Computed values

## ScCl3···SiHCl3 precursor complex on the gas-phase silylation pathway to Sc(SiCl3)Cl2 + HCl, multiplicity: singlet
ωB97M-V//ωB97X-D3(BJ) results
remark: not checked against measurements
relative enthalpy at 298 K (vs. separated reactants): -58.8 kJ mol⁻¹

## entrance-channel complex of the gas-phase Ru(C6H6) + Si(OH)4 → RuH(OSi(OH)3)(C6H6) reaction, triplet; second reactant: a molecular model of a silanol, in a model with no Si-H; surface modeled: silica
r2SCAN-D4//ωB97X-D3(BJ) (ωB97X-V for some structures) results
remark: not checked against measurements
relative enthalpy at 298 K (vs. separated reactants): -83.6 kJ mol⁻¹

## an intermediate of the gas-phase ligand exchange Ru(MeCp)2 + AlH3 → RuH(MeCp) + AlH2(MeCp), singlet, with both the old and the new bonds
PW6B95-D3(BJ)//ωB97X-D3(BJ) results
remark: not checked against measurements
relative enthalpy at 298 K (vs. separated reactants): -17.0 kJ mol⁻¹

## product complex of the gas-phase ligand exchange Al(N(CH3)2)3 + Al(CH3)3 → Al(N(CH3)2)2(CH3) + Al(N(CH3)2)(CH3)2, multiplicity: singlet
PBE0-D3(BJ)//ωB97X-D3(BJ) results
remark: not checked against measurements
relative enthalpy at 298 K (vs. separated reactants): -242.9 kJ mol⁻¹

## post-reactive complex in the gas-phase reaction of Ni(CH2CHCH2)2 with CH3OH to give Ni(CH2CHCH2)(CH3O) and CH3CHCH2, multiplicity: singlet
ωB97M-V//ωB97X-D3(BJ) results
remark: not checked against measurements
relative enthalpy at 298 K (vs. separated reactants): -13.7 kJ mol⁻¹

## prereactive complex in the gas-phase abstraction reaction of H atoms with HfI4 forming HfI3 and HI, total electron spin 1/2
r2SCAN-D4//ωB97X-D3(BJ) results
remark: not checked against measurements; strong spin-orbit coupling is left out
relative enthalpy at 298 K (vs. separated reactants): -44.7 kJ mol⁻¹

## reactant complex of the gas-phase oxidative addition Ir(acac)(CO) + H2O → IrH(acac)(OH)(CO), singlet; acac: acetylacetonate
r2SCAN-D4//ωB97X-D3(BJ) results
remark: not checked against measurements
relative enthalpy at 298 K (vs. separated reactants): -125.3 kJ mol⁻¹

## the product complex of the gas-phase ligand exchange Al(CH3)2Cl + Al(C2H5)3 → Al(C2H5)(CH3)2 + Al(C2H5)2Cl, singlet
PW6B95-D3(BJ)//ωB97X-D3(BJ) results
remark: not checked against measurements
relative enthalpy at 298 K (vs. separated reactants): -111.7 kJ mol⁻¹

## prereactive complex in the gas-phase abstraction reaction of H atoms with IrCl3 forming IrCl2 and HCl, multiplicity = 4
ωB97M-V//ωB97X-D3(BJ) results
remark: not checked against measurements; strong spin-orbit coupling is left out
relative enthalpy at 298 K (vs. separated reactants): -211.2 kJ mol⁻¹

## intermediate of the gas-phase ligand exchange Rh(cod)Cp + AlH3 → RhH(cod) + AlH2Cp, singlet, with both the old and the new bonds; cod: 1,5-cyclooctadiene
r2SCAN-D4//ωB97X-D3(BJ) results
remark: not checked against measurements
relative enthalpy at 298 K (vs. separated reactants): -69.5 kJ mol⁻¹

## product complex of the gas-phase reaction Hf(MeCp)2(CH3)2 + Si(OH)2(OSiH3)2 → Hf(OSi(OH)(OSiH3)2)(MeCp)(CH3)2 + MeCpH, singlet; second reactant: a molecular model of a geminal silanol; surface modeled: silica; MeCpH: 1-methylcyclopentadiene
ωB97M-V//ωB97X-D3(BJ) results
remark: not checked against measurements
relative enthalpy at 298 K (vs. separated reactants): -52.2 kJ mol⁻¹

## RhCl(CO)2···Si2H6 precursor complex on the gas-phase silylation pathway to Rh(SiH3)(CO)2 + SiH3Cl, multiplicity: singlet
PW6B95-D3(BJ)//ωB97X-D3(BJ) results
remark: not checked against measurements
relative enthalpy at 298 K (vs. separated reactants): -90.0 kJ mol⁻¹

## an intermediate of the gas-phase ligand exchange Ir(acac)(CO)2 + Si2H6 → IrH(CO)2 + CH3C(O)CHC(CH3)OSiH2SiH3, singlet, whose only reacting bonds are the old Ir-O and the new Ir-H; acac: acetylacetonate
ωB97M-V//ωB97X-D3(BJ) results
remark: not checked against measurements
relative enthalpy at 298 K (vs. separated reactants): -48.3 kJ mol⁻¹

## the reactant complex of the gas-phase oxidative addition Ru(CH2CHCHCH2)(CO)2 + HCl → RuH(CH2CHCHCH2)Cl(CO)2, singlet
ωB97M-V//ωB97X-D3(BJ) results
remark: not checked against measurements
relative enthalpy at 298 K (vs. separated reactants): -42.7 kJ mol⁻¹

## the product complex of the gas-phase ligand exchange Rh(acac)(cod) + Si2H6 → RhH(cod) + CH3C(O)CHC(CH3)OSiH2SiH3, singlet; acac: acetylacetonate, cod: 1,5-cyclooctadiene
ωB97M-V//ωB97X-D3(BJ) results
remark: not checked against measurements
relative enthalpy at 298 K (vs. separated reactants): -49.1 kJ mol⁻¹

## intermediate of the gas-phase ligand exchange Ni(tmeda)Cl2 + AlH(CH3)2 → NiH(tmeda)Cl + Al(CH3)2Cl, triplet, with both the old and the new bonds; tmeda: tetramethylethylenediamine
ωB97M-V//ωB97X-D3(BJ) results
remark: not checked against measurements
relative enthalpy at 298 K (vs. separated reactants): -133.2 kJ mol⁻¹

## reactant complex of the gas-phase reaction CH3C(O)OH + SiCl(OSiH3)3 → HCl + Si(OSiH3)3(OC(O)(CH3)), singlet; second reactant: a molecular model of a chloride; surface modeled: silica
r2SCAN-D4//ωB97X-D3(BJ) results
remark: not checked against measurements
relative enthalpy at 298 K (vs. separated reactants): -35.9 kJ mol⁻¹

## entrance complex for the ScBr2 + SiH3Br abstraction channel of the gas-phase ScBr3 + SiH3 reaction, total electron spin 1/2
PBE0-D3(BJ)//ωB97X-D3(BJ) results
remark: not checked against measurements
relative enthalpy at 298 K (vs. separated reactants): -57.9 kJ mol⁻¹

## reactant complex of the gas-phase protolysis Ir(MeCp)(chd) + HCl → Ir(chd)Cl + MeCpH, singlet; MeCpH: 1-methylcyclopentadiene, chd: 1,3-cyclohexadiene
r2SCAN-D4//ωB97X-D3(BJ) results
remark: not checked against measurements
relative enthalpy at 298 K (vs. separated reactants): -29.1 kJ mol⁻¹

## the product complex of the gas-phase ligand exchange Al(CH3)3 + AlH3 → AlH(CH3)2 + AlH2(CH3), singlet
ωB97M-V//ωB97X-D3(BJ) results
remark: not checked against measurements
relative enthalpy at 298 K (vs. separated reactants): -140.3 kJ mol⁻¹

## the reactant complex of the gas-phase reaction MoCl5 + cyclo[OSiH2OSiH2] → Mo(OSiH2OSiH2Cl)Cl4, doublet; second reactant: a molecular model of a siloxane ring of two Si; surface modeled: silica
r2SCAN-D4//ωB97X-D3(BJ) results
remark: not checked against measurements
relative enthalpy at 298 K (vs. separated reactants): -77.0 kJ mol⁻¹

## entrance complex for the TiF3 + SiH3F abstraction channel of the gas-phase TiF4 + SiH3 reaction, total electron spin 1/2
PW6B95-D3(BJ)//ωB97X-D3(BJ) results
remark: not checked against measurements
relative enthalpy at 298 K (vs. separated reactants): -9.6 kJ mol⁻¹

## the reactant complex of the gas-phase ligand exchange SiH2Cl2 + AlH3 → SiH3Cl + AlH2Cl, singlet
PBE0-D3(BJ)//ωB97X-D3(BJ) results
remark: not checked against measurements
relative enthalpy at 298 K (vs. separated reactants): -37.8 kJ mol⁻¹

## reactant complex (RC) of HfI4(g) + cyclo[OSiH2OSiH2OSiH2OSiH2](g) → Hf(OSiH2OSiH2OSiH2OSiH2I)I3(g), singlet; second reactant: a molecular model of a siloxane ring of four Si; surface modeled: silica
PW6B95-D3(BJ)//ωB97X-D3(BJ) results
remark: not checked against measurements
relative enthalpy at 298 K (vs. separated reactants): -48.9 kJ mol⁻¹